DFT results

Lead at the titanium position (site 2 of 2) in tetragonal ordered Hf0.25Zr0.25Ti0.5N in P4mm (1 in 8) was studied in DFT (PBEsol), where its D(E) averaged from about 0.4 eV below to about 0.4 eV above E_F equals 0.365 states/eV per atom. Within DFT (r2SCAN), beryllium at the nickel position in CaF2-type NiSi2 (1 in 8) is found to have a D(E) averaged from about 0.4 eV below to about 0.4 eV above E_F of 0.269 states/eV per atom. Within DFT (PBEsol), Hf substituting for Zr in Zr2Ti3VC6 in P4/mmm (1 in 8) is found to have a D(E) averaged from about 0.4 eV below to about 0.4 eV above E_F of 0.281 states/eV per atom. Within WC, a neutral tantalum vacancy in tetragonal TaVO4 in I-4m2 (30-atom cell) is found to have a D(E) averaged from about 0.4 eV below to about 0.4 eV above E_F of 0.303 states/eV per atom, a spin polarization near the Fermi level of 89.51 %, a total magnetic moment per cell of 4.995 Bohr magnetons and a maximum site-projected spin moment of 1.764 Bohr magnetons. Within r2SCAN+D3(BJ)-ATM, tantalum at the niobium position (site 1 of 2) in a sheet of Nb2Se3 (1 in 14) is found to have a D(E) averaged from about 0.4 eV below to about 0.4 eV above E_F of 0.381 states/eV per atom. rhombohedral CrV3Se8 in R-3m was studied in vdW-DF-C09, where its D(E) averaged from about 0.4 eV below to about 0.4 eV above E_F equals 0.697 states/eV per atom, its spin polarization near the Fermi level equals 48.74 % and its maximum site-projected spin moment equals 2.637 Bohr magnetons. triclinic NiCr5S8 in P-1 was studied in vdW-DF-cx (remark: not the ground state), where its D(E) averaged from about 0.4 eV below to about 0.4 eV above E_F equals 0.556 states/eV per atom, its spin polarization near the Fermi level equals 24.72 % and its maximum site-projected spin moment equals 2.497 Bohr magnetons. Within HISS, neutral gold on the copper site (site 2 of 7) in orthorhombic AlCu14Au in Amm2 (48-atom cell) is found to have a D(E) averaged from about 0.4 eV below to about 0.4 eV above E_F of 0.214 states/eV per atom. Within DFT (PBEsol), hexagonal IrV2C in P63/mmc is found to have a D(E) averaged from about 0.4 eV below to about 0.4 eV above E_F of 0.600 states/eV per atom. Neutral cobalt on the titanium site in tetragonal Co2CrTi in P4/mmm (32-atom cell) was studied in DFT (PBEsol), where its D(E) averaged from about 0.4 eV below to about 0.4 eV above E_F equals 0.867 states/eV per atom, its spin polarization near the Fermi level equals 41.39 %, its total magnetic moment per cell equals 33.78 Bohr magnetons and its maximum site-projected spin moment equals 2.120 Bohr magnetons. Neutral zirconium on the palladium site (site 2 of 5) in tetragonal InPd14Zr in P4/mmm (32-atom cell) was studied in DFT (PBEsol), where its D(E) averaged from about 0.4 eV below to about 0.4 eV above E_F equals 0.900 states/eV per atom. monoclinic Sn7Ru2La3 in P2/m was studied in DFT (r2SCAN), where its D(E) averaged from about 0.4 eV below to about 0.4 eV above E_F equals 0.588 states/eV per atom. Indium at the zinc position in trigonal Bi2Zn2Ba in P-3m1 (1 in 12) was studied in rev-vdW-DF2, where its D(E) averaged from about 0.4 eV below to about 0.4 eV above E_F equals 0.190 states/eV per atom. A neutral zirconium vacancy (site 1 of 3) in monoclinic ordered Zr1.5Ti1.5TaSi4 in Pm (32-atom cell) was studied in r2SCAN+SOC, where its D(E) averaged from about 0.4 eV below to about 0.4 eV above E_F equals 0.410 states/eV per atom. Within HSE06+D3(BJ), neutral selenium on the tellurium site (site 1 of 4) in monoclinic ordered Hf0.5Zr0.5SeTe in Pm (24-atom cell) is found to have a D(E) averaged from about 0.4 eV below to about 0.4 eV above E_F of 0.079 states/eV per atom. Lithium at the zinc position in orthorhombic Al3ZnSc2 in Pmm2 (25% Li) was studied in hybrid DFT (HSE06), where its D(E) averaged from about 0.4 eV below to about 0.4 eV above E_F equals 0.413 states/eV per atom. Within DFT (PBEsol), tetragonal Al5NiRu5Nb in I-4m2 is found to have a D(E) averaged from about 0.4 eV below to about 0.4 eV above E_F of 0.471 states/eV per atom. Within DFT (r2SCAN), hafnium at the titanium position in cubic AlCuCoTi in F-43m (1 in 8) is found to have a D(E) averaged from about 0.4 eV below to about 0.4 eV above E_F of 0.713 states/eV per atom. Zinc at the indium position in orthorhombic Sn2InAu4 in Pbam (1 in 4) was studied in DFT (r2SCAN) (remark: doubtful), where its D(E) averaged from about 0.4 eV below to about 0.4 eV above E_F equals 0.287 states/eV per atom. Within DFT (PBEsol), a neutral tantalum vacancy (11-fold site) in a sheet of Ta2Te3 (30-atom cell) is found to have a D(E) averaged from about 0.4 eV below to about 0.4 eV above E_F of 0.420 states/eV per atom. A neutral tellurium vacancy (site 4 of 4) in monoclinic ordered Zr0.75Ti0.25Te2 in C2/m (24-atom cell) was studied in rVV10, where its D(E) averaged from about 0.4 eV below to about 0.4 eV above E_F equals 0.567 states/eV per atom. Within DFT (r2SCAN), silicon at the carbon position (site 2 of 2) in monoclinic NbZr5C6 in C2/m (1 in 18) is found to have a D(E) averaged from about 0.4 eV below to about 0.4 eV above E_F of 0.208 states/eV per atom. Within r2SCAN-L, phosphorus at the arsenic position (next to 6 Ti) in hexagonal NbTiCAs in P-6m2 (1 in 8) is found to have a D(E) averaged from about 0.4 eV below to about 0.4 eV above E_F of 0.324 states/eV per atom. Tantalum at the zirconium position in monoclinic MnTi4Zr in C2/m (16.7% Ta) was studied in r2SCAN+rVV10, where its D(E) averaged from about 0.4 eV below to about 0.4 eV above E_F equals 0.889 states/eV per atom.